Simulation summary

ordered Ba$_{0.5}$Sr$_{0.5}$TiO$_{3}$ (space group Pmm2), uniaxial [100] strain of +0.75% / DFT-PBEsol / volume: 12.3 Å3/atom
Ta3SbO10 (space group P4mm), at 6 GPa / DFT-PBE / calculated E$_{g}$: 1.15 eV